DFT results

* N8Sc3Ti5 [R-3m, No. 166], neutral N monovacancy (next to 3 Sc and 3 Ti), pure-element reservoirs, 32-atom supercell: r2SCAN meta-GGA defect formation enthalpy ΔHf 3.96 eV
* CdHg3Zn4Te8 [Pmm2], neutral Zn vacancy (site 1 of 3), 32-atom cell, from the pure elements: HSE06 hybrid DFT (remark: doubtful: it includes the strain energy of another functional's geometry) defect formation enthalpy ΔHf 3.02 eV
* ClSbSe [P2_1/m, No. 11], neutral Se on the Cl site, pure-element reservoirs, 24-atom supercell: DFT-LDA defect formation enthalpy ΔHf 1.49 eV
* AgCu4Sn [F-43m], neutral Cu vacancy, 24-atom cell, from the pure elements: DFT-LDA (remark: doubtful: it includes the strain energy of another functional's geometry) defect formation enthalpy ΔHf 1.11 eV
* AgAu3Ba2Ga4 [P-4m2, No. 115], neutral Ba monovacancy, pure-element reservoirs, 30-atom supercell: DFT (PBEsol) defect formation enthalpy ΔHf 3.32 eV
* GeNO2 [Pm, No. 6], neutral O monovacancy (site 3 of 4), pure-element reservoirs, 32-atom supercell: HSE06+D3(BJ) (remark: doubtful: it includes the strain energy of another functional's geometry) defect formation enthalpy ΔHf 3.79 eV
* NiPdSr6 [P-31c, No. 163], neutral Ni on the Pd site, pure-element reservoirs, 32-atom supercell: DFT (PBEsol) defect formation enthalpy ΔHf 1.39 eV
* Ag3Pd4Te [I4/mmm, No. 139], neutral Te monovacancy, pure-element reservoirs, 32-atom supercell: r2SCAN meta-GGA defect formation enthalpy ΔHf 1.85 eV
* HgZn2Te3 [Pm], neutral Zn vacancy (site 4 of 4), 24-atom cell, from the pure elements: r2SCAN meta-GGA defect formation enthalpy ΔHf 2.34 eV
* B2BaGa2O7 [Cmcm, No. 63], neutral Ga monovacancy, pure-element reservoirs, 24-atom supercell: BLYP (remark: doubtful: it includes the strain energy of another functional's geometry) defect formation enthalpy ΔHf 8.97 eV
* LiMnAs [P4/nmm], neutral Mn-on-Li antisite, 24-atom cell, from the pure elements: SevenNet-l3i5 (machine-learned potential) defect formation enthalpy ΔHf 0.98 eV
* H6LuNaRu [F-43m, No. 216], neutral Lu monovacancy, pure-element reservoirs, 36-atom supercell: r2SCAN meta-GGA defect formation enthalpy ΔHf 8.74 eV
* CaLa2O4 [Fd-3m], neutral O vacancy, 28-atom cell, from the pure elements: DFT (PBEsol) defect formation enthalpy ΔHf 6.43 eV
* Cs2Ag2HfSe4 [C222], neutral Hf vacancy, 36-atom cell, from the pure elements: DFT (PBEsol) defect formation enthalpy ΔHf 6.48 eV
* In2TeS4 [I4/m], neutral In vacancy, 28-atom cell, from the pure elements: vdW-DF2 (remark: doubtful: it includes the strain energy of another functional's geometry) defect formation enthalpy ΔHf 3.02 eV
* TiRuO3 [R-3], neutral B interstitial, 40-atom cell, from the pure elements: HSE06 hybrid DFT (remark: doubtful: it includes the strain energy of another functional's geometry) defect formation enthalpy ΔHf 2.65 eV
* AgCs3F4 [Immm, No. 71], neutral Cs monovacancy (8-fold site), pure-element reservoirs, 32-atom supercell: DFT (PBEsol) defect formation enthalpy ΔHf 3.86 eV
* GaPtRh2Sc4 [R-3m, No. 166], neutral Sc monovacancy (14-fold site), pure-element reservoirs, 32-atom supercell: SG4 (remark: doubtful: it includes the strain energy of another functional's geometry) defect formation enthalpy ΔHf 2.00 eV
* TiAgF6 [P-1], neutral O interstitial, 32-atom cell, from the pure elements: DFT (PBEsol) defect formation enthalpy ΔHf 1.93 eV
* NiCdF6 [R-3], neutral Ni vacancy, 32-atom cell, from the pure elements: DFT (PBEsol) defect formation enthalpy ΔHf 10.02 eV
* N4TiW3 [Imm2, No. 44], neutral N monovacancy (next to 2 Ti and 4 W), pure-element reservoirs, 32-atom supercell: DFT (PBEsol) defect formation enthalpy ΔHf 2.36 eV
* AgBr2ClCs [I4/mmm, No. 139], neutral Br on the Ag site (4-fold site), pure-element reservoirs, 30-atom supercell: DFT (PBEsol) defect formation enthalpy ΔHf 1.12 eV
* ordered ZnS0.25Se0.75 [Cm, No. 8], neutral Se monovacancy (site 2 of 3), pure-element reservoirs, 32-atom supercell: PET-OMAD-S (machine-learned potential) defect formation enthalpy ΔHf 3.28 eV
* Mg2Pd4In3 [P-3m1], neutral Mg-on-Pd antisite (8-fold site), 36-atom cell, from the pure elements: HSE06 hybrid DFT (remark: doubtful: it includes the strain energy of another functional's geometry) defect formation enthalpy ΔHf 1.35 eV
* AtLaS [R-3m, No. 166], neutral interstitial La, pure-element reservoirs, 24-atom supercell: r2SCAN+D3(BJ) defect formation enthalpy ΔHf 1.01 eV
* ordered Sn0.25Ge0.75O2 [P2/m, No. 10], neutral Ge monovacancy (site 1 of 2), pure-element reservoirs, 48-atom supercell: DFT (PBEsol) defect formation enthalpy ΔHf 11.87 eV
* antifluorite Mg2Si, neutral Mg monovacancy, Si-rich limit, 48-atom supercell: LAK (remark: doubtful) defect formation enthalpy ΔHf 1.84 eV
* Zr4IrGa [I422], neutral B interstitial, 24-atom cell, from the pure elements: SG4 (remark: doubtful: it includes the strain energy of another functional's geometry) defect formation enthalpy ΔHf 0.14 eV
* Ni3Pt5Si8 [Pm, No. 6], neutral Si monovacancy (site 7 of 8), pure-element reservoirs, 32-atom supercell: optB88-vdW (remark: doubtful: it includes the strain energy of another functional's geometry) defect formation enthalpy ΔHf 0.89 eV
* Zr2Ta2MoC5 [C2/m], neutral C vacancy (next to 3 Mo and 3 Zr), 30-atom cell, from the pure elements: HSE06 hybrid DFT (remark: doubtful: it includes the strain energy of another functional's geometry) defect formation enthalpy ΔHf -0.29 eV
* Al2Ga2NP3 [R3m, No. 160], neutral N monovacancy, pure-element reservoirs, 32-atom supercell: PET-OMat-S (machine-learned potential) defect formation enthalpy ΔHf 2.15 eV
* ZrTi3N [Pm-3m], neutral Ti-on-Zr antisite, 35-atom cell, from the pure elements: DFT-LDA (remark: doubtful: it includes the strain energy of another functional's geometry) defect formation enthalpy ΔHf 0.08 eV